Computed values

Cs4BeBi2 (R-3m, #166) was studied in r²SCAN+rVV10 shifted to the HSE06 gap, where its theoretical absorption onset relative to the band gap equals 0.65 eV, its direct optical absorption onset E_onset at 10 μm⁻¹ equals 2.20 eV, its direct contribution to the absorption coefficient at 589 nm equals 4.7 per μm and its limiting efficiency of a 0.5-micrometre-thick solar cell based on the direct absorption spectrum equals 16.8 %.

Within r²SCAN, Mg2Pd2Pt3 (C2/m, #12) is found to have a G of 60.4 GPa, a Young's modulus of 161 GPa, a transverse contraction ratio of 0.34, a density of 13.1 g/cm³, an inverse volume compressibility of 164 GPa and an elastic anisotropy index Aᵁ of 0.90.

ZrW4Mo5 (P4/mmm, #123) was studied in r²SCAN (remark: metallic, and in good metals electrons carry most of the heat), where its bulk modulus divided by modulus of rigidity equals 2.11, its longitudinal wave velocity equals 5.59 km/s, its transverse sound velocity equals 3.02 km/s, its Debye sound velocity vD equals 3.37 km/s, its θD equals 396 K and its minimum lattice thermal conductivity κ_min equals 1.0 W/(m·K).

C26H20CoN10S2 (C2/m) was studied in r²SCAN+rVV10, where its CBM effective mass equals 19.00 m_0.